tetragonal tungsten disilicide(001), 7.9 Å film by PW91 (remark: doubtful: it includes the strain energy of another functional's geometry) => specific surface energy 2.35 J/m²
monoclinic Li₄C₂SO₅ in C2 by PBE (remark: doubtful: it includes the strain energy of another functional's geometry) => heat of formation -1.65 eV per atom
tetragonal TiNbRu₂(110) in P4/mmm, 8.7 Å film by PBE => specific surface energy 2.25 J/m²
CdHgTe2 in P-4m2 by PBEsol => mean atomic volume 34.4 Å3/atom
B2 MgLi in Pm-3m, (110) surface, 14.5 Å film by MEAM (force field) => specific surface energy 0.58 J/m²
ordered Sc₀.₅In₀.₅N, (110)-oriented slab, about 9 Å thick ({100} on the underlying cubic axes), with Y for the outermost Sc by r2SCAN => EA 3.06 eV
tetragonal ordered Hf₀.₅Zr₀.₅C(110) in P4/mmm, 7.0 Å film by PBE => specific surface energy 1.78 J/m²
monoclinic HfZr₅N₆O₃ in Cm by r2SCAN (remark: doubtful: it includes the strain energy of another functional's geometry) => heat of formation -2.39 eV per atom
FeCoB2 in Amm2 by SevenNet-0 (machine-learned potential) => mean atomic volume 7.9 Å3/atom
monoclinic Si₂GeS₆ in C2 by WC (remark: doubtful: it includes the strain energy of another functional's geometry) => energy relative to the composition-weighted average of SiS₂ and GeS₂ in their P3221 forms -2.071 meV per atom
low cristobalite (silicon dioxide), (100) surface, 7.6 Å film by PET-OMAD-S (machine-learned potential) => specific surface energy 0.48 J/m²; vs lab value: SiO2 (amorphous): mean surface energy = 0.259 J/m² (296 K, heat of solution)
orthorhombic WRuO₄(010) in Cmmm, 10.3 Å film by PBEsol => specific surface energy 1.22 J/m²
aluminum antimonide, neutral interstitial H (Hᵢ), 32-atom cell by PBE => cell spin magnetic moment 0.931 μB, largest atomic spin magnetic moment 0.171 μB
monoclinic ordered Ga₀.₄Al₀.₆P₀.₈As₀.₂ in Cm, neutral antisite Ga on the P sublattice (Ga_P) (site 3 of 4), 30-atom cell by PBEsol (remark: doubtful: the moment doesn't fit the electron count, so bands are partly filled on this k-mesh) => cell spin magnetic moment 0.976 μB, largest atomic spin magnetic moment 0.173 μB
CNH6F in R3m by PBE+D3(BJ) => theoretical direct gap Eg,dir 6.646 eV
orthorhombic ordered Ge₀.₂₅Si₀.₇₅ in Amm2, under +0.75% of biaxial strain in the (11-20) plane by PBEsol => unit cell dimension a 12.88 angstrom, b-axis length 3.860 angstrom, lattice parameter c 6.756 angstrom
PbPTe₃, As substitutional on P (As_P) in a sheet, 1 in 6 by r2SCAN => ionization potential 5.42 eV
monoclinic ordered Ge₁.₅Si₁.₅N₄ in Pm, O substitutional on N (O_N) (site 7 of 8), 1 in 16 by MACE-MPA-0+D3(BJ) (machine-learned potential) => substitutional energy -1.77 eV
tetragonal calcium chromite in I4₁/amd, Cd substitutional on Cr (Cd_Cr), 1 in 8 by PBEsol => cell spin magnetic moment 20 μB, largest atomic spin magnetic moment 2.812 μB
Mo2TeS3, sheet by RPBE (remark: doubtful: it includes the strain energy of another functional's geometry) => heat of formation -0.66 eV per atom
MoSTe, 2D slab, under +1% of biaxial strain in its plane by PBEsol => theoretical widest DOS gap near the Fermi level EF 0.832 eV, theoretical E_LUMO − E_HOMO 0.832 eV
B2 RuAl in Pm-3m by PBEsol => electronic DOS in a window of about ±0.2 eV centered on the Fermi energy 0.779 states/eV per atom, average electron speed at the Fermi level 5.667 10⁵ m/s
orthorhombic Zr₆CN₅ in Cmmm, O substitutional on N (O_N) (site 3 of 3), 20% O by r²SCAN+rVV10 => electronic DOS in a window of about ±0.4 eV centered on the Fermi energy 0.335 states/eV per atom
trigonal CoNiAsI in P3m1, 2D slab, 2 layers by rev-vdW-DF2 => electronic DOS in a window of about ±0.2 eV centered on the Fermi energy 0.879 states/eV per atom
monoclinic Ga₂NAs in Cm by PBE => electronic DOS in a window of about ±0.4 eV centered on the Fermi energy 0.065 states/eV per atom
orthorhombic Sn₂SiGe₃(100) in Imm2, 4.2 Å film, hydrogen-capped by PET-OMAD-S (machine-learned potential) => surface energy referenced to the bulk and molecular H₂ 0.323 J/m²
orthorhombic TiMo₂(001) in Fmmm, 13.1 Å film by PBEsol => specific surface energy 2.88 J/m²
monoclinic Sn₂Si₄C₅Ge in Pm, neutral interstitial Li (Liᵢ), 24-atom cell, from the pure elements by LDA (remark: doubtful: it includes the strain energy of another functional's geometry) => formation energy E_f -0.34 eV
Zr2GeSiO8 in I-4 by HSE06@PBE => theoretical widest DOS gap near the Fermi level EF 6.051 eV, theoretical E_LUMO − E_HOMO 6.051 eV
rock-salt tin monotelluride(001) in Fm3̄m, 16.0 Å film by PBEsol (remark: doubtful: it includes the strain energy of another functional's geometry) => specific surface energy 0.24 J/m²
ruthenium metal, (001)-oriented slab, about 10 Å thick, with Co for the outermost Ru by PBE => work function φ 4.35 eV
tetragonal ScGe₂NbO₈ in I4̄m2 by PBEsol => incompressibility 207 GPa